Simulation summary

## Hg3Zn2Te5 in C2, #5
Stillinger-Weber (force field) results
mean atomic volume: 31.5 Å³ per atom

## HfSbSe4 in C2/m, #12
r2SCAN+D3(BJ) results
mean atomic volume: 26.3 Å³ per atom